Calculated properties

| formula | symmetry | method | result |
|---|---|---|---|
| GeP | P-3m1 | r2SCAN+rVV10 | nearest neighbours (Ge–P) 2.34 Å |
| Zr4AlC2 | Cmcm | r2SCAN meta-GGA | nearest neighbours (Zr–C) 2.29 Å; nearest neighbours (Zr–Al) 2.76 Å |
| LuNiO3 | Imma | r2SCAN meta-GGA | nearest neighbours (Ni–O) 1.90 Å; nearest neighbours (Lu–O) 2.17 Å |
| YP5 | P21/m | r2SCAN meta-GGA | nearest neighbours (P–P) 2.16 Å; nearest neighbours (Y–P) 2.94 Å |
| Ag3F8 | P21/c | r2SCAN meta-GGA | nearest neighbours (Ag–F) 1.92 Å |
| NiTe2 | Pa-3 | r2SCAN meta-GGA | nearest neighbours (Ni–Te) 2.68 Å |
| ZrNb2C3 | Immm | r2SCAN meta-GGA | nearest neighbours (Nb–C) 2.25 Å; nearest neighbours (Zr–C) 2.28 Å |
| BiMn7O12 | Cm | r2SCAN meta-GGA | nearest neighbours (Mn–O) 1.91 Å; nearest neighbours (Bi–O) 2.37 Å |
| Ga27As26N | P1 | r2SCAN meta-GGA | nearest neighbours (Ga–N) 2.05 Å; nearest neighbours (Ga–As) 2.43 Å |
| ScAl3C3 | P63/mmc | r2SCAN meta-GGA | nearest neighbours (Al–C) 1.93 Å; nearest neighbours (Sc–C) 2.42 Å |
| GaTaBr6 | C2/m | r2SCAN+rVV10 | nearest neighbours (Ta–Br) 2.51 Å; nearest neighbours (Ga–Br) 2.89 Å |
| KCr4O8 | I4/m | r2SCAN meta-GGA | nearest neighbours (Cr–O) 1.87 Å; nearest neighbours (K–O) 2.88 Å |
| TiP-type ZrP | - | r2SCAN meta-GGA | nearest neighbours (Zr–P) 2.59 Å |
| Ag2VF8 | C2/m | r2SCAN+rVV10 | nearest neighbours (V–F) 1.77 Å; nearest neighbours (Ag–F) 2.20 Å |
| Sr3ZnGa | Cmcm | r2SCAN+rVV10 | nearest neighbours (Sr–Ga) 3.29 Å; nearest neighbours (Sr–Zn) 3.31 Å |
| La4N3 | R-3m | r2SCAN+rVV10 | nearest neighbours (La–N) 2.46 Å |
| ZnAlAsSe | R3m | r2SCAN meta-GGA | nearest neighbours (Zn–As) 2.42 Å; nearest neighbours (Al–As) 2.44 Å; nearest neighbours (Al–Se) 2.44 Å |
| C13H12Br2N4OPb | P-1 | r2SCAN+rVV10 | nearest neighbours (Pb–N) 2.61 Å |
| La11Y5O24 | C2 | r2SCAN meta-GGA | nearest neighbours (Y–O) 2.30 Å; nearest neighbours (La–O) 2.39 Å |
| CmI3 | R-3 | r2SCAN+rVV10 | nearest neighbours (Cm–I) 3.08 Å |
| Ca3Al3SbSi2O14 | P321 | r2SCAN meta-GGA | nearest neighbours (Si–O) 1.60 Å; nearest neighbours (Al–O) 1.76 Å; nearest neighbours (Sb–O) 1.97 Å; nearest neighbours (Ca–O) 2.38 Å |
| t-HfO2 | - | r2SCAN meta-GGA | nearest neighbours (Hf–O) 2.06 Å |
| petedunnite (CaZnSi2O6) | C2/c | r2SCAN meta-GGA | nearest neighbours (Si–O) 1.59 Å; nearest neighbours (Zn–O) 2.07 Å; nearest neighbours (Ca–O) 2.33 Å |
| AgMo6Te6 | C2/m | r2SCAN+rVV10 | nearest neighbours (Mo–Mo) 2.63 Å; nearest neighbours (Mo–Te) 2.79 Å; nearest neighbours (Ag–Te) 2.88 Å |